Simulation summary

CdAlSbTe (R3m, #160), neutral missing Al atom (V_Al) | r2SCAN+rVV10 | change in net magnetic moment per vacancy: 0.00 μ_B
Zn5Te4Se (P3m1), neutral Se vacancy | r2SCAN+rVV10 | change in net magnetic moment per vacancy: 0.00 μ_B
La6Ir3Pt (P21/m), neutral Ir vacancy | r2SCAN | change in net magnetic moment per vacancy: 0.00 μ_B
orthorhombic ZnSiN2 (Pna21), neutral N vacancy | r2SCAN | change in net magnetic moment per vacancy: 1 μ_B
UNi5 (F-43m), neutral Ni vacancy | r2SCAN | change in net magnetic moment per vacancy: -0.93 μ_B
PrCd3P3 (P63/mmc, #194), neutral missing Cd atom (V_Cd) | r2SCAN (remark: 4f moments left out) | change in net magnetic moment per vacancy: 0.00 μ_B
Y3AgGa3 (C2/m), neutral Ga vacancy | r2SCAN | change in net magnetic moment per vacancy: 3.93 μ_B
InGa2N3 (Cmc21, #36), neutral missing N atom (V_N) | r2SCAN | change in net magnetic moment per vacancy: 0.00 μ_B
Ba3Au4Ga4 (Immm, #71), neutral missing Ga atom (V_Ga) | r2SCAN | change in net magnetic moment per vacancy: 0.00 μ_B
K3SbTe3 (P213), neutral Sb vacancy | r2SCAN+rVV10 | change in net magnetic moment per vacancy: 1 μ_B
Mo2BC (Cmcm, #63), neutral missing C atom (V_C) | r2SCAN | change in net magnetic moment per vacancy: 0.00 μ_B
ZnIn2SnO6 (Ibca, #73), neutral missing Zn atom (V_Zn) | r2SCAN | change in net magnetic moment per vacancy: 0.00 μ_B
KNdPdO3 (C2/m), neutral O vacancy | r2SCAN (remark: 4f moments left out) | change in net magnetic moment per vacancy: 0.00 μ_B
MnFe3Al4 (P4/mmm, #123), neutral missing Mn atom (V_Mn) | r2SCAN | change in net magnetic moment per vacancy: -1.99 μ_B
Cr2GaC MAX phase, neutral missing Ga atom (V_Ga) | LDA | change in net magnetic moment per vacancy: 0.00 μ_B
Ho3Tl (Pm-3m, #221), neutral missing Tl atom (V_Tl) | r2SCAN (remark: 4f moments left out) | change in net magnetic moment per vacancy: 1.94 μ_B
ZrNbN2 (P63/mmc, #194), neutral missing N atom (V_N) | r2SCAN | change in net magnetic moment per vacancy: 0.00 μ_B
Rb2Ca(CO3)2 (R-3m), neutral O vacancy | r2SCAN | change in net magnetic moment per vacancy: 0.00 μ_B
CdZn2Te3 (Cc, #9), neutral missing Zn atom (V_Zn) | r2SCAN | change in net magnetic moment per vacancy: 0.00 μ_B
CaZnO2 (Pnma, #62), neutral missing Zn atom (V_Zn) | r2SCAN | change in net magnetic moment per vacancy: 0.46 μ_B
Zn2Co3O8 (P63mc, #186), neutral missing O atom (V_O) | r2SCAN+U | change in net magnetic moment per vacancy: 0.00 μ_B
LaRhAs (I41md, #109), neutral missing La atom (V_La) | r2SCAN | change in net magnetic moment per vacancy: 0.00 μ_B
AlZr3N2 (P63/mmc, #194), neutral missing Al atom (V_Al) | r2SCAN | change in net magnetic moment per vacancy: 0.00 μ_B
TbIrIn (P-62m, #189), neutral missing In atom (V_In) | r2SCAN (remark: 4f moments left out) | change in net magnetic moment per vacancy: 0.00 μ_B
AgCd2AlTe4 (I-42m, #121), neutral missing Ag atom (V_Ag) | r2SCAN+rVV10 | change in net magnetic moment per vacancy: 0.00 μ_B
In2W3O12 (Pbcn), neutral O vacancy | r2SCAN | change in net magnetic moment per vacancy: 0.00 μ_B
BiOS (I4/mmm, #139), neutral missing Bi atom (V_Bi) | r2SCAN+rVV10 | change in net magnetic moment per vacancy: 0.00 μ_B
L12 PdCu3 (Pm-3m), neutral Pd vacancy | r2SCAN | change in net magnetic moment per vacancy: 0.00 μ_B
Nd2MnGaO6 (P21/c, #14), neutral missing O atom (V_O) | r2SCAN (remark: 4f moments left out) | change in net magnetic moment per vacancy: 0.00 μ_B
Li2FeAlO4 (C2221), neutral O vacancy | r2SCAN+U | change in net magnetic moment per vacancy: 2 μ_B
YAlO3 (Pnma), neutral O vacancy | HSE06 | change in net magnetic moment per vacancy: 0.00 μ_B
ScInS3 (I41/amd, #141), neutral missing In atom (V_In) | r2SCAN+rVV10 | change in net magnetic moment per vacancy: 1 μ_B